Simulation summary

lithium pyroarsenate (P-1) by r²SCAN -> depth of the hole polaron level 2.72 eV, hole self-trapping energy 1.026 eV
strontium germanate (P2_1/c) by r²SCAN -> depth of the hole polaron level 2.69 eV, hole self-trapping energy 1.034 eV
GeTeS (P2_1/c) by r2SCAN+rVV10 -> depth of the hole polaron level 0.51 eV, hole self-trapping energy 0.10 eV
Bi2Si3O9 (P63/m) by r²SCAN -> depth of the hole polaron level 1.60 eV, hole self-trapping energy 0.31 eV
MgNa2SiO4 (Pc) by r²SCAN -> depth of the hole polaron level 2.17 eV, hole self-trapping energy 0.83 eV
lithium orthotantalate (P2/c) by r²SCAN -> depth of the hole polaron level 2.47 eV, hole self-trapping energy 0.823 eV
hexagonal magnesium boron nitride by r2SCAN+rVV10 -> depth of the hole polaron level 0.83 eV, hole self-trapping energy 0.218 eV
Ra2La2O5 (Cmce) by r²SCAN -> depth of the hole polaron level 1.41 eV, hole self-trapping energy 0.477 eV
cubic perovskite barium zirconate by r²SCAN -> depth of the hole polaron level 1.35 eV, hole self-trapping energy 0.35 eV, depth of the small hole polaron state localised on oxygen 1.35 eV
olivine-type Mg2SiS4 by r2SCAN+rVV10 -> depth of the hole polaron level 0.73 eV, hole self-trapping energy 0.052 eV
silver tungstate (P-1) by r²SCAN -> depth of the hole polaron level 0.61 eV, hole self-trapping energy 0.229 eV
MgK2Cl4 (I4/mmm) by r2SCAN+rVV10 -> depth of the hole polaron level 2.87 eV, hole self-trapping energy 1.03 eV, hole polaron migration barrier 0.191 eV